First-principles data

hexagonal YV7O19 in P6_3mc was studied in an optimally tuned hybrid (PBE-based, with a spin-orbit correction), where its calculated E_g^dir − E_g (optimally tuned hybrid) equals 0.00 eV. CsGdI4 in Pbcm was studied in HSE06 hybrid DFT, where its calculated min. direct gap equals 3.34 eV. The (103) facet of tetragonal zinc indium selenide (ZnIn2Se4) in I-4 was studied in r²SCAN+rVV10, where its surface formation energy equals 0.66 J m⁻². A neutral Mn monovacancy in cubic Mn3Co8Si5 in Pm-3m (Mn-rich limit) was studied in r2SCAN meta-GGA, where its defect formation energy equals 2.35 eV. Within r2SCAN meta-GGA, tetragonal Al2WO6 in P4_2/mnm is found to have an optical dielectric constant entering the Fröhlich polaron model of 4.49, a zero-frequency permittivity ε(0) used in polaron modelling of 19.4 and a ⟨ħω_LO⟩ of 95 meV. Within r2SCAN meta-GGA, hexagonal WSi2P4 in P6_3/mmc is found to have a mean atomic volume of 19.1 Å³/atom. Within DFT (PBEsol), tetragonal CsLaOs4Si4 in P4/mmm is found to have a magnetic moment of 0.00 μB/atom. Within r²SCAN+U, orthorhombic iron(III) oxyfluoride (FeOF) in Pnma is found to have a B_0 of 129 GPa.